Simulation summary

A thin film exposing the (001) face of CoPt (with a thickness of about 7 Å) was studied in LDA, where its magnetic moment equals 1.01 μB per atom.
A B dopant on a C site (next to 1 Mo and 3 Si) in WMoSi₃C₅ [R3m, #160] (site fraction 1/20) was studied in HSE06, where its density of states within about 0.4 eV of the Fermi level equals 0.252 states/eV per atom.
A neutral missing Nb atom (8-fold site) in Nb₃Ru₅B₂ [P4/mbm, #127] (40-atom cell, μ_i = μ_i(pure element)) was studied in MACE-MPA-0 (machine-learned potential), where its formation energy equals 2.42 eV.
Within r²SCAN+SOC, Y₈SiAs₄S₃ [R3̄m, #166] is found to have a density of states within about 0.4 eV of the Fermi level of 0.224 states/eV per atom.